MgCd3O4 [Cmmm], Imma order / SevenNet-0 (machine-learned potential) / relative energy E_rel (reference: Cmmm ordering) 0.000 meV per atom
orthorhombic HfCr2N [Amm2] / PET-OMat-S (machine-learned potential) / relative energy E_rel (reference: Cmmm ordering) 194.3 meV per atom
orthorhombic YTaBi2O8 [Imm2] / DFT (r2SCAN) (remark: doubtful: the cells may differ in a second way, such as a distortion that only some of them made, so their differences needn't come from the stated change) / relative energy E_rel (reference: Cmmm ordering) -21.65 meV per atom
orthorhombic ordered Zr0.75Ti0.25Se2 [Imm2] / N12 (remark: doubtful: it includes the strain energy of another functional's geometry) / relative energy E_rel (reference: Cmmm ordering) 1.158 meV per atom
orthorhombic Mn2IrO4 [Imma], Imma ordered phase, 46% dissimilar pairs / DFT (LDA) (remark: not the ground state; doubtful: it includes the strain energy of another functional's geometry) / relative energy E_rel (reference: Cmmm ordering) 83.06 meV per atom
tetragonal GaTaO4 [P-421m] / DFT (r2SCAN) / relative energy E_rel (reference: Cmmm ordering) 2.726 meV per atom
orthorhombic CaSnBi2O8 [Cmm2] / DFT (PBEsol) / relative energy E_rel (reference: Cmmm ordering) 6.505 meV per atom
orthorhombic Y4BSeS2 [Imma], Imma ordered phase, 46% dissimilar pairs / HISS (remark: doubtful: it includes the strain energy of another functional's geometry) / relative energy E_rel (reference: Cmmm ordering) 47.75 meV per atom
orthorhombic Li2MgI4 [Imma] / DFT (PBEsol) / relative energy E_rel (reference: Cmmm ordering) 54.08 meV per atom / directional harmonic mean hole mass ⟨1/mh*⟩⁻¹ 0.762 m0
orthorhombic ordered GaSb0.5As0.5 [Imm2] / PBEsol+D3 (remark: doubtful: it includes the strain energy of another functional's geometry) / relative energy E_rel (reference: Cmmm ordering) 14.54 meV per atom
orthorhombic Sc4CSeS2 [Imma], Imma ordered phase, 46% dissimilar pairs / BLYP (remark: doubtful: it includes the strain energy of another functional's geometry) / relative energy E_rel (reference: Cmmm ordering) 60.14 meV per atom
hexagonal WTeO6 [P6/mmm] / DFT (r2SCAN) / relative energy E_rel (reference: Cmmm ordering) 14.93 meV per atom
monoclinic Na2PbI4 [P2/m] / PET-OMat-S (machine-learned potential) / relative energy E_rel (reference: Cmmm ordering) 39.20 meV per atom
orthorhombic Pb2CdSnTe4 [Imma], Imma ordered phase, 62% dissimilar pairs / DFT (r2SCAN) / relative energy E_rel (reference: Cmmm ordering) -12.66 meV per atom
monoclinic TaMo6Cr [Cm] / hybrid DFT (HSE06) (remark: doubtful: it includes the strain energy of another functional's geometry) / relative energy E_rel (reference: Cmmm ordering) -9.172 meV per atom
CsRbF4 [C2/m] / r2SCAN+SOC (remark: doubtful: it includes the strain energy of another functional's geometry) / relative energy E_rel (reference: Cmmm ordering) -32.23 meV per atom
BaCa3S4 [Cmmm], P2/m order / PET-OMat-S (machine-learned potential) / relative energy E_rel (reference: Cmmm ordering) 0.000 meV per atom
Pb4SSeTe2 [Imma], Imma order with 62% unlike pairs / hybrid DFT (HSE06) / relative energy E_rel (reference: Cmmm ordering) -10.40 meV per atom
monoclinic ordered Ba0.75Ca0.25Te0.5Se0.5 [Pm] / DFT (r2SCAN) / relative energy E_rel (reference: Cmmm ordering) -39.06 meV per atom
tetragonal MnFeCo6 [I4/mmm] / MEAM (force field) / relative energy E_rel (reference: Cmmm ordering) -1.607 meV per atom
Rh6SnPb [C2/m], C2/m order / hybrid DFT (HSE06) (remark: doubtful: it includes the strain energy of another functional's geometry) / relative energy E_rel (reference: Cmmm ordering) -2.234 meV per atom
orthorhombic WAlO4 [Imm2] / N12 (remark: doubtful: it includes the strain energy of another functional's geometry) / relative energy E_rel (reference: Cmmm ordering) 62.69 meV per atom